We ran GGA-PBEsol on a neutral Cd vacancy (site 4 of 5) in Cd5HgS6 (P3m1) (36-atom cell) (remark: doubtful) and found that its net μ_spin per cell is 0.416 Bohr magnetons and its largest local spin magnetic moment μ_spin is 0.048 Bohr magnetons.
We ran GGA-PBEsol on a neutral vacancy on the Ge sublattice (site 3 of 5) in Ge₅SiN₈ (#6) (28-atom cell) and found that its net μ_spin per cell is 4 Bohr magnetons and its largest local spin magnetic moment μ_spin is 0.644 Bohr magnetons.
When Au substituting for Cd (site 3 of 4) in Cd₆SSe₅ (#146) (1 in 12) is calculated with r²SCAN (remark: doubtful), the net μ_spin per cell is 0.481 Bohr magnetons and the largest local spin magnetic moment μ_spin is 0.109 Bohr magnetons.
We ran GGA-PBE on Hf substituting for Y (site 2 of 2) in Y2TaNbO8 (C2) (1 in 4) and found that its net μ_spin per cell is 1 Bohr magnetons and its largest local spin magnetic moment μ_spin is 0.343 Bohr magnetons.
We ran HSE on a neutral Ge vacancy (next to 1 Ge and 3 Si) in SiGe (Cm) (36-atom cell) and found that its net μ_spin per cell is 2 Bohr magnetons and its largest local spin magnetic moment μ_spin is 0.210 Bohr magnetons.
We ran GGA-PBEsol on P substituting for S (site 2 of 3) in Mg2Zn4S3Te3 (P3m1) (1 in 9) (remark: doubtful) and found that its net μ_spin per cell is 0.221 Bohr magnetons and its largest local spin magnetic moment μ_spin is 0.029 Bohr magnetons.
We ran DFT-LDA on a neutral vacancy on the As sublattice (site 2 of 5) in Ga₆PAs₅ (#156) (36-atom cell) (remark: doubtful) and found that its net μ_spin per cell is 0.059 Bohr magnetons and its largest local spin magnetic moment μ_spin is 0.012 Bohr magnetons.
When Al substituting for Cd (site 4 of 5) in Cd₅STe₄ (#8) (1 in 15) is calculated with PBE+D3(BJ) (remark: doubtful), the net μ_spin per cell is 0.361 Bohr magnetons and the largest local spin magnetic moment μ_spin is 0.015 Bohr magnetons.
We ran r²SCAN on Bi substituting for Hf in HfZrTi₂O₈ (#35) (1 in 4) and found that its net μ_spin per cell is 1 Bohr magnetons and its largest local spin magnetic moment μ_spin is 0.116 Bohr magnetons.
We ran BLYP on B substituting for C in Na₂PdC₂ (#164) (under -1.2% of biaxial strain in the (0001) plane (on the ordered crystal's own axes), 8.33% B) and found that its net μ_spin per cell is 0.999 Bohr magnetons and its largest local spin magnetic moment μ_spin is 0.246 Bohr magnetons.
We ran AM05 on C substituting for N (site 2 of 3) in GaAl5N6 (P31m) (16.7% C) and found that its net μ_spin per cell is 0.984 Bohr magnetons and its largest local spin magnetic moment μ_spin is 0.484 Bohr magnetons.
We ran WC on a neutral vacancy on the Se sublattice in a sheet of HfSSe (36-atom cell) (remark: doubtful) and found that its net μ_spin per cell is 0.366 Bohr magnetons and its largest local spin magnetic moment μ_spin is 0.028 Bohr magnetons.